First-principles data

| formula | symmetry | case | theory | remark | result |
|---|---|---|---|---|---|
| vanadium | Im-3m, #229 | interstitial nitrogen diffusion, highest saddle point along the three-dimensional migration path, N with 4 V in its first coordination shell | r2SCAN meta-GGA | run without spin, though r2SCAN would give the crystal moments | lower vibrational energy ħω of N perpendicular to the migration path (host atoms fixed) 73 meV; upper local-mode energy ħω_⊥ of nitrogen transverse to the path (frozen host) 73 meV |
| AlMo3 | Pm-3n, #223 | one O atom captured by the Al monovacancy, O neighboring 4 Mo, incl. Al vacancy formation, μ_O from O2(g), μ_Al from pure Al | r2SCAN+rVV10 on rescaled r2SCAN geometries | not checked against measurements | E_sol (no ZPE) 1.98 eV; solution energy including r2SCAN zero-point energy 2.01 eV |
| the gas-phase reaction [Ti(iPr)4]2 → 2 Ti(iPr)4 | - | - | r2SCAN-D4//PBE0-D3(BJ) | not checked against measurements; the dimer is a loose pair | enthalpy of dissociation at 298 K 18.8 kJ/mol |
| an O vacancy near the interface of amorphous Al2O3 on amorphous InGaZnO4 | - | 1.4 Å into the amorphous Al2O3 from interface 2, at a site bonded to 3 Al | r2SCAN meta-GGA | one site in one model; one charge is only metastable; a nearby site is lower; a lower state of another sort isn't counted; not converged with the cell's size; a lower structure may be missing; the same calculation in HSE06 missed its lab check | ε(+2/+1) − E_VBM, a-InGaZnO4 3.53 eV; ε(+2/0) − E_VBM, a-InGaZnO4 2.63 eV |
| β-Si3N4(0001) surface with OH and NH densities of 6.0 and 6.0 nm⁻², respectively | - | reaction O-H* + Hf(MeCp)2Me(OMe) → O-Hf(MeCp)2Me* + MeOH (Hf(MeCp)2Me(OMe) = methoxo(methyl)bis(methylcyclopentadienyl)hafnium), 1.50 nm² supercell | HSE06-D3(BJ)//r2SCAN+rVV10 | not checked against measurements; the slab has a lower form | energy change of reaction from isolated reactants to adsorbed products -0.71 eV; reaction energy between isolated reactants and isolated products -0.67 eV; ΔEr for non-interacting reactants going to non-interacting products, with the surface annealed -0.79 eV; reaction energy for desorption of the gaseous product 0.04 eV |
| free-standing slab model of the anatase (I41/amd) TiO2 (100) surface containing 8 cation layers | - | (2×1) cell, 10 H2O(ads)/72 Å² on each side | r2SCAN+rVV10 | not checked against measurements; some molecules are loosely bound and turn easily; sensitive to the arrangement of H; the k-mesh can miss a band edge | electron affinity E_vac − EC (bulk EC, avg. of both faces) 3.83 eV |
| reaction W(N(CH3)2)* + O* → W(CH3NCH2)* + OH* on W(110) | - | - | rev-vdW-DF2 | - | dTS(C-H), breaking bond 1.50 Å; r(H···O) of the newly forming bond in the transition structure 1.25 Å; rigid-slab imaginary frequency at the first-order saddle point, given as a positive number 1369 cm⁻¹; net atomic Bader charges summed over the adsorbate in the transition state -1.45 e; zero-point energy correction to the forward activation energy -0.18 eV |
| bare ruthenium(0001) | - | pinacolborane adsorbed, 1.01 nm² supercell | transition-state theory on rev-vdW-DF2//r2SCAN+rVV10 | this method missed its lab check on desorption | Arrhenius desorption activation energy of the intact molecule at 250 °C 0.42 eV; log10[k_des,mol (s⁻¹)] at 150 °C 10.9; log10[k_des,mol (s⁻¹)] at 250 °C 11.9; log10[k_des,mol (s⁻¹)] at 350 °C 12.5; log10[k_des,mol (s⁻¹)] at 450 °C 13.0 |
| o-hafnium oxide | Pca21, #29 | fluorine-on-oxygen substitution neighboring a hydrogen interstitial, charge 0, at a 3-fold site of O, C1 symmetry, local vibrational mode: the 2nd highest of 3 | RPBE at r2SCAN's lattice | - | harmonic vibrational frequency 1233 cm⁻¹ |
| gaseous Zr(allyl)Cl3⁻ | - | doublet, anion of: (allyl)trichlorozirconium | ωB97X-D3(BJ) | - | Hirshfeld charge of the zirconium atom 0.42 e; q_Hirshfeld(allyl) -0.39 e; min. signed Hirshfeld charge on one Cl atom -0.36 e; most positive chlorine Hirshfeld atomic charge -0.32 e; net Hirshfeld spin population at the Zr site 0.54; Hirshfeld spin population on the allyl ligand 0.35 |
| rutile SnO2 | P42/mnm | C on O's site, charge -1, spin 1/2, about C2v symmetry, nucleus: Sn with 6 O at 1.99 to 2.08 Å, 4.72 Å from the atom with the most spin | DD-PBE0 on HSE06 geometries | the isotropic part lacks core polarization | Fermi contact term of the ¹¹⁹Sn hyperfine interaction 39.3 MHz; A_dip(¹¹⁹Sn) (A∥ = A_iso + 2A_dip) 0.75 MHz |
| aqueous-phase reaction of HF, aided by H3O⁺, with the silicon nitride model compound Si(OH)F2-NHSiH3 to break the Si–N bond | - | extra explicit H2O: 3, etchant: 1 mol/L, preassociated, mechanism: associative | ωB97M-V/SMD//B3LYP-D4 | this method missed its lab check; no saddle was found, so a constrained structure stands in for it | electronic energy of TS3 (Si-N bond cleavage) relative to the separated reactants -66.2 kJ/mol |
| the aqueous equilibrium [Pb(HO2)(H2O)5]⁺ + HO2⁻ ⇌ [Pb(HO2)(H2O2)(OH)(H2O)] + 3 H2O | - | ligand, in any protonation state: peroxide | r2SCAN-D4/SMD//B3LYP-D4 with 12 explicit outer waters | the same calculation in ωB97M-V/SMD missed its lab check; the method's mean absolute error on like measurements is 1.9 log units | log K for binding at 25 °C 1.3 |
| InGaZnO4 in the amorphous phase | - | Ga atom (bonded to 5 O; 3.59 Å from the defect) at an O vacancy holding one H (charge +1; as H on metal; the missing O was bonded to 3 In and 1 Zn; nearest metals In at 2.1 Å, In at 2.3 Å, In at 2.4 Å, Zn at 2.4 Å and Zn at 3.0 Å) | r2SCAN meta-GGA | such values missed their lab check; a learned potential made the glass | ⁷¹Ga quadrupole coupling constant (C_Q) -19.4 MHz; EFG tensor asymmetry 0.42 |
| baddeleyite (zirconia) | - | lanthanum-on-zirconium substitution, lowest-energy configuration for each charge state | HSE06 hybrid DFT | not checked against measurements | V_rel (q = -1, EF = VBM) 13.8 Å^3; trace of the relaxation volume tensor for q = -1, EF at the CBM 14.3 Å^3; sensitivity of the defect formation energy to biaxial tensile strain in the (001) plane, charge state -1, electron chemical potential at the VBM -272 meV/%; first derivative of the defect formation energy with respect to tensile strain, [100] uniaxial stress, q = -1, Fermi level pinned at the top of the valence band -108 meV/% |
| acetic acid adsorbed on bare α-quartz SiO2(0001), closed by siloxane bridges | - | molecular adsorbate, areal density 0.70 nm⁻² | RPA@PBEsol//r2SCAN+rVV10 | not checked against measurements | adsorbate binding energy Eb (more negative = stronger binding) -0.27 eV |
| bare molybdenum(110) | - | bis(tert-butylimido)bis(dimethylamido)molybdenum adsorbed on a full inhibitor layer of (dimethylamino)trimethylsilane (bound by SiMe3(NMe2) → SiC5H14N* + ½ H2; 2.0 per nm²), 1.54 nm² supercell | r2SCAN+rVV10 | the inhibitors move aside, over an unknown barrier | closest N···H contact, N of the molecule to H of an inhibitor 2.37 Å; elevation of the precursor's Mo above the highest non-hydrogen atom of the undisturbed layer 1.5 Å; Bader net charge of the adsorbate -0.05 e |
| clean Si(111)-2×2 with adatoms | - | band of the bend of SiH bonded to four Si (2 modes per cell) at the reacting site after the step PH3(g) → PH2* + H* (at an adatom and the nearest rest atom (bare Si and bare Si)), cell area 1.5 nm² | DFT (PBEsol) | the product may have lower forms | harmonic freq. (intensity-weighted avg.) 539 cm⁻¹ |
| dissociation of adsorbed AlH(CH3)Br into adsorbed AlHBr and CH3 on the Al-terminated Al3Ta(110) surface | - | - | optB88-vdW//rev-vdW-DF2 | the same calculation in rev-vdW-DF2 missed its lab check; the top lies below the separated reactants or products | Ea from the adsorbed reactant 0.51 eV; apparent activation barrier, referenced to the gas-phase reactant -1.52 eV |
| clean TiSi2(001) with the C54 structure | - | reaction SiMe2(NMe2)2 → SiMe2(NMe2)* + NMe2* (with further changes of bonds; SiMe2(NMe2)2 = bis(dimethylamino)dimethylsilane), A = 1.57 nm², P = 10 Pa | transition-state theory on r2SCAN+rVV10 | this method missed its lab check on sticking probabilities; a lower path may exist; other bonds change too; the product can fall back, so it assumes a further step that takes 1 s; the slab has a lower form | log10 of net reaction events per site per second at 150 °C, disregarding competing reactions 4.0; log10 of net reaction events per site per second at 250 °C, disregarding competing reactions 1.7; log10 of net reaction events per site per second at 350 °C, disregarding competing reactions -1.0; log10 of net reaction events per site per second at 450 °C, disregarding competing reactions -2.9 |
| Al(N(CH3)2)F adsorbed on Al/Co-terminated CoAl(110) | - | - | r2SCAN+rVV10//rev-vdW-DF2 | the same calculation in rev-vdW-DF2 missed its lab check; the slab's lower magnetic state isn't used | formation energy w.r.t. Al(s) + CH4(g) + NH3(g) + HF(g) + H2(g) -1.60 eV |
| InP | F-43m | As on P's site at the coherent twin boundary on (111), a rotation twin, charge 0 | r2SCAN meta-GGA | - | arsenic Bader net charge at the nearest site to the fault plane -0.87 e; d_min(As–X) at the site nearest the fault plane, X = any neighboring atom 2.619 Å; arsenic Bader net charge away from the fault (bulk-like site) -0.87 e; shortest bond length of As in the bulk-like region away from the fault 2.619 Å; relaxation volume Ω_rel in the bulk-like region distant from the fault 5.1 Å^3 |
| the gas-phase dissociative electron attachment e⁻ + Si(OMe)3 → Si(OMe)2 + OCH3⁻ | - | - | PBE0-D3(BJ)//ωB97X-D3(BJ) | not checked against measurements | reaction threshold energy from thermochemistry at 0 K 1.39 eV |
| reaction Hf(OH)2(g) + e⁻ → Hf(OH)⁺(g) + OH⁻(g) + e⁻ | - | - | r2SCAN-D4//ωB97X-D3(BJ) | not checked against measurements | reaction threshold energy from thermochemistry at 0 K 10.12 eV |
| SiHCl adsorbate on the silicon-terminated (112) face of tetragonal-phase MoSi2 | - | - | rev-vdW-DF2 | - | d_min(Si_ads-Si_surf) 2.28 Å; nearest surface Mo distance from adsorbate Si 2.56 Å; Si-H bond length of the adsorbed species 1.50 Å; Si-Cl bond length of the adsorbed species 2.10 Å |
| [Zn(C2H2O2S)(H2O)4] dissolved in water | - | octahedral, singlet, ligand bound by 1 carboxyl O and 1 thiol S; ligand, in any protonation state: thioglycolate | ωB97M-V/SMD//B3LYP-D4 with no outer waters | - | E_HOMO -7.998 eV; lowest unoccupied MO energy (orbital may be spatially diffuse) 0.461 eV; continuum solvation energy -234.7 kJ/mol; dipole moment μ 19.88 D |
| AlN(0001) with 0.75 ML NH2 + 0.25 ML NH3 on the surface Al atoms | - | reaction N-H* + HfCpCl3 → N-Hf(C5H5)Cl2* + HCl (HfCpCl3 = trichloro(cyclopentadienyl)hafnium), 1.00 nm² supercell | HSE06-D3(BJ)//r2SCAN+rVV10 | not checked against measurements; the adsorbed by-product has given its proton to another atom; the polar slab has an unscreened field | energy change of reaction from isolated reactants to adsorbed products -0.23 eV; reaction energy for desorption of the gaseous product 0.12 eV |
| Mg2Ir5ZnB2 | P4/mbm | r2SCAN structure | LAK + Boltzmann transport with a constant mean free path | the same calculation in r2SCAN missed its lab check; a component's sign depends on the scattering that is assumed; so anisotropic that a polycrystal's value can lie far from the mean | low-field Hall coefficient R0 for H ∥ a at T = 295 K 2.38 ×10⁻¹⁰ m³/C; low-field ordinary Hall coeff. (295 K, B ∥ c, n-type negative) -2.59 ×10⁻¹⁰ m³/C; direction-averaged ordinary low-field Hall coefficient RH at 295 K (negative for electrons) 0.725 ×10⁻¹⁰ m³/C |
| near-interface N vacancy in SiO2/GaN(1-100) | - | d = 4.4 Å from interface 2 into GaN, NN: 4 Ga | HSE06 hybrid DFT | one site in one model | total spin magnetic moment (q = 0) 1 Bohr magnetons; nearest Ga–Ga spacing across the vacancy for q = 0 2.85 Å; maximum Hirshfeld spin moment on a single atom (Ga), charge state 0 0.16 Bohr magnetons |
| aqueous half-reaction [Ce(C2H4O2)(OH)(H2O)7]³⁺ + e⁻ ⇌ [Ce(C2H3O2)(H2O)7]²⁺ + H2O | - | ligand, in any protonation state: acetate | ωB97M-V/SMD//B3LYP-D4 with no outer waters and a literature proton hydration energy | this method missed its lab check; the method's mean absolute error on like measurements is 0.49 V | standard potential E° vs. SHE 2.50 V |
| aqueous cleavage of the Si-O bond of SiH(OH)2-OSiH3 (a cluster model of hydrogen silsesquioxane) by acid hydrolysis with H3O⁺ | - | 3 extra explicit H2O, [etchant] = 1 M, associative pathway | LC-ωPBE-D3(BJ)/SMD//B3LYP-D4 | this method missed its lab check; the change with temperature is unreliable; probably too high, as the hydronium must stay beside the bond | log10 of the pseudo-first-order Eyring rate constant per bond in s⁻¹ at 80 °C and 1 mol/L etchant -1.4; log10 of the pseudo-first-order Eyring rate constant per bond in s⁻¹ at 160 °C and 1 mol/L etchant -0.6 |
| *CH3N(CH2)CH2O + *O → *CH3N(CH2)CHO + *OH on Cu(111) | - | - | rev-vdW-DF2 | this method missed its lab check | reaction barrier referenced to the separately adsorbed reactants 0.48 eV |